{"compound": "gallium nitride", "system": "Zn_Ga–Mn_Ga complex, charge 0, spin 3/2, about Cs symmetry, nucleus: Ga with 4 N at 1.93 to 2.00 Å, 3.18 Å from the atom with the most spin", "method": "HSE06 hybrid DFT", "⁶⁹Ga nuclear quadrupole coupling eQV_zz/h [MHz]": 17.6, "EFG asymmetry (Vxx − Vyy)/Vzz": 0.08, "Voronoi spin population of the atom [electrons]": 0.005, "net s-electron spin within the atom's projector augmented-wave sphere [electrons]": 0.003, "spin-up minus spin-down p occupation in the atom's PAW sphere [electrons]": 0.003, "integrated d spin density inside the atomic PAW sphere [electrons]": -0.001}
{"compound": "monoclinic gallium oxide", "system": "Li_Ga–Ca_Ga complex, charge -2, spin 1/2, on the Ga site with 4 O at a mean 1.84 Å and the Ga site with 6 O at a mean 2.00 Å, about C1 symmetry, nucleus: Ga with 4 O at 1.78 to 1.89 Å, 3.01 Å from the atom with the most spin", "method": "DD-PBE0 on HSE06 geometries", "remark": "the sign means little, as η is near 1", "⁶⁹Ga nuclear quadrupole coupling eQV_zz/h [MHz]": 25.6}